transition-state theory on HSE06-D3(BJ)//r2SCAN+rVV10 predicts that the reaction O-[C6H11]* + MoO2Cl2 → O-MoOCl2(O[C6H11])* at a full inhibitor layer of 3-hexyne (bound by hexyne + H* → C6H11*; 2.5 per nm²), less one molecule per cell, on a-HfO2 slab with 6.7 surface OH per nm² (surface cell area 1.19 nm², p = 10 Pa) (remark: not checked against measurements; from a constrained structure, not a true saddle; one patch of a glass that a learned potential made; with estimated vibrations) has a log10 of the rate constant of the reaction from the adsorbed state in s⁻¹ (400 °C) of -0.4.

transition-state theory on rev-vdW-DF2//r2SCAN+rVV10 gives the reaction RuCp2 → Ru(C5H5)* + C5H5* (RuCp2 = bis(cyclopentadienyl)ruthenium) on Ru(0001) with 1 ML of H in fcc hollow sites (surface cell area 1.01 nm², p = 10 Pa) (remark: this method missed its lab check on sticking probabilities; another reaction may be faster; the saddle covers only part of the step; the saddle may be that of another motion; with estimated vibrations) a log10 of the rate constant of the reaction from the adsorbed state in s⁻¹ (250 °C) of -6.8.

transition-state theory on ωB97M-V//r2SCAN+rVV10 gives the reaction O-[C10H23Si]* + Hf(NMe2)4 → O-Hf(NMe2)3* + [C10H23Si]NMe2 (Hf(NMe2)4 = tetrakis(dimethylamido)hafnium) at a full inhibitor layer of (dimethylamino)dimethyl(octyl)silane (bound by SiMe2(nOct)(NMe2) + H* → SiC10H23* + C2H7N; 2.8 per nm²), less one molecule per cell, on a-SiO2 slab with 4.1 surface OH per nm² (surface cell area 1.45 nm², p = 10 Pa) (remark: not checked against measurements; a higher saddle may lie on the way; an unconfirmed saddle; one patch of a glass that a learned potential made; the reference layer relaxed to a lower form; the slab has a lower form; with estimated vibrations) a log10 of the rate constant of the reaction from the adsorbed state in s⁻¹ (250 °C) of -14.6.

transition-state theory on optB88-vdW//r2SCAN+rVV10 predicts that the reaction Hf(MeCp)2Me2 → Hf(MeCp)2Me* + Me* (Hf(MeCp)2Me2 = dimethylbis(methylcyclopentadienyl)hafnium) on bare TiN(100) (1.78 nm² cell, gas at 10 Pa) (remark: r2SCAN+rVV10 missed its lab check on sticking probabilities; from a constrained structure, not a true saddle; its electronic state is in doubt; with estimated vibrations) has a log10 of the rate constant of the reaction from the adsorbed state in s⁻¹ (250 °C) of 1.0.

transition-state theory on optB88-vdW//r2SCAN+rVV10 gives the reaction Ru(C6H6)(chd) → Ru(chd)* + C6H6* (Ru(C6H6)(chd) = (benzene)(1,3-cyclohexadiene)ruthenium) on clean (111) surface of copper (surface cell area 0.88 nm², p = 10 Pa) (remark: r2SCAN+rVV10 missed its lab check on sticking probabilities; from a constrained structure, not a true saddle; with estimated vibrations) a log10 of the rate constant of the reaction from the adsorbed state in s⁻¹ (250 °C) of -1.9.

transition-state theory on rev-vdW-DF2//r2SCAN+rVV10 gives the reaction Hf(NMe2)4 → Hf(NMe2)3* + NMe2* (Hf(NMe2)4 = tetrakis(dimethylamido)hafnium) at a full inhibitor layer of pinacolborane (bound by HBpin → BC6H12O2* + ½ H2; 2.7 per nm²) on clean (110) surface of tungsten (surface cell area 1.48 nm², p = 10 Pa) (remark: not checked against measurements; from a constrained structure, not a true saddle; the inhibitors move aside, over an unknown barrier; with estimated vibrations) a log10 of the rate constant of the reaction from the adsorbed state in s⁻¹ (250 °C) of -39.0.